Formula & Symmetry & Case & Theory & Remark & Result \\
\hline
HfZrCS & No. 187 & N on the C site, 1 out of 8 & r2SCAN & - & lattice parameter along the a axis 3.399 Å; c 12.09 Å; ⟨d⟩ from the doped site to its 6 NNs 2.305 Å; ΔV/V (per-atom volumes) -0.484 % \\
SbSe & No. 12 & - & LDA & - & average DOS within approximately ±0.2 eV of the Fermi level 0.196 states/eV per atom; mean Fermi speed 4.626 10⁵ m/s \\
ZrTeS4 & - & neutral Te vacancy in a sheet, 36-site supercell & r2SCAN+D3(BJ) & - & work function φ 6.52 eV \\
YAuSi & No. 186 & neutral Si vacancy, 24-site supercell & MS0 & - & average DOS within approximately ±0.4 eV of the Fermi level 0.446 states/eV per atom \\
Ge3Te4 & No. 166 & Sn on the Ge site (site 1 of 2), 1 out of 12 & HSE06 & - & average DOS within approximately ±0.4 eV of the Fermi level 0.466 states/eV per atom \\
SrAg3Se3 & R-3 & neutral Sr interstitial, 28-atom cell & r2SCAN & - & max. displacement of host atoms 0.107 Å \\
MgPbS2 & No. 12 & (100) slab, 22.5 Å thick & r2SCAN+rVV10 & - & IP 4.56 eV \\
TaTe4 & C2/c & - & HSE06 & - & calculated occupied-unoccupied gap 0.000 eV \\
SrZn2F6 & No. 12 & (010) slab, 8.0 Å thick & r2SCAN & - & calculated smallest direct gap 5.292 eV \\
Mg8Ag2In & Imm2 & - & WC & - & average DOS within approximately ±0.4 eV of the Fermi level 0.343 states/eV per atom \\
WAl3 & No. 25 & Mn on the W site, 1 out of 8 & HSE06 & doubtful: the cell isn't fully relaxed & substitution energy E_sub 0.25 eV \\
Li2RaSnSe4 & I-42m & (100) surface, 7.1 Å film & TASK & - & CBM depth below vacuum 3.18 eV \\
Mn2ZnC & No. 166 & (11-20) slab, 5.6 Å thick & HISS & doubtful: it includes the strain energy of another functional's geometry & γ_surf 1.79 J/m^2 \\
Mn2CoZn & - & film, in (110) orientation,, thickness ≈ 8 Å, Ge substituted for the outermost Zn & r2SCAN & - & net spin moment 2.01 μB per atom \\
Hf2SnSe5Te & Cm & sheet, 2 layers & rVV10 & - & average DOS within approximately ±0.2 eV of the Fermi level 0.272 states/eV per atom \\
Zn2Pt16Si9 & No. 1 & distant pair & PBEsol & doubtful: the cells may differ in a second way, such as a distortion that only some of them made, so their differences needn't come from the stated change & defect pairing energy (negative when pairing is favourable) 0.401 eV \\
SnPbTi2O6 & I4mm & - & r2SCAN & - & GH 43.66 GPa; E_Hill 109.8 GPa; excess enthalpy over a mechanical mixture of P4mm PbTiO3 and P4mm SnTiO3 -2.939 meV/atom; Poisson's ratio (Hill) 0.258; aggregate compressional wave velocity VP 4.546 km s⁻¹; polycrystalline shear wave velocity 2.598 km s⁻¹ \\
Hf5MoFe4 & No. 123 & - & r2SCAN+rVV10 & - & average DOS within approximately ±0.2 eV of the Fermi level 0.432 states/eV per atom \\
SnGe3S2Se2 & R3m & (11-20) surface, 9.8 Å film & PBEsol & - & IP 4.60 eV \\
Sn3Ge5Se3Te5 & Pm & Sb substituting for Sn (site 3 of 3), 1 in 6 & HSE06 & - & calculated occupied-unoccupied gap 0.000 eV \\
Nb3N2 & No. 167 & neutral Nb vacancy, 40-site supercell & PBEsol & - & average DOS within approximately ±0.4 eV of the Fermi level 0.388 states/eV per atom \\
TiV2C2 & - & film, in (11-20) orientation,, ~7 Å thick, indexed on the ordered crystal's axes, outermost Ti replaced by Cr & LDA & - & calculated band gap Eg 0.00 eV \\
BaAg5Zn2 & No. 71 & (100) slab, 10.4 Å thick & PBEsol & - & work function φ 3.50 eV \\
Mo4ReS9Te & No. 8 & nanosheet, 1 ML & LDA & - & average DOS within approximately ±0.2 eV of the Fermi level 0.446 states/eV per atom; maximum local spin moment 0.000 μB \\